First-principles data

| crystal | symmetry | case | theory | remark | ΔE_f [eV/atom] |
|---|---|---|---|---|---|
| Mg1 Se3 Sn2 | P4/nmm | - | revTPSS | doubtful: it includes the strain energy of another functional's geometry | -0.56 |
| ZrSnSe4 | - | sheet | DFT-PBEsol | - | -0.77 |